Computed values

crystal & symmetry & system & theory & remark & sum of F atomic spin populations [electrons] & sum of H atomic spin populations [electrons] & sum of Hf atomic spin populations [electrons] & sum of O atomic spin populations [electrons] & sum of Si atomic spin populations [electrons] \\
\hline
HfSiO4 (hafnium orthosilicate) & I41/amd, no. 141 & defect pair of O-site F and H in an interstitial position (F_O–H_i), defect charge +1, electron spin 1/2, point symmetry ~C1 & DD-PBE0 on HSE06 geometries & this charge is never the stable one & 0.06 & 0.64 & 0.01 & 0.29 & 0.01 \\